Calculated properties

Q: What does PBEsol on HSE06 geometries give for the N_O–Cl_O pair in monoclinic zirconium(IV) oxide (space group P21/c) (charge +1, spin 1/2, on the O site with 3 Zr at a mean 2.09 Å and the O site with 3 Zr at a mean 2.09 Å, about C1 symmetry, nucleus: Zr with 5 O at 2.05 to 2.19 Å, 1 N at 2.23 Å and 1 Cl at 2.45 Å, 2.23 Å from the atom with the most spin) (remark: this charge is never the stable one; the isotropic part lacks core polarization)?
A: The anisotropic component (A∥ − A_iso)/2 of the ⁹¹Zr hyperfine tensor is 0.37 MHz.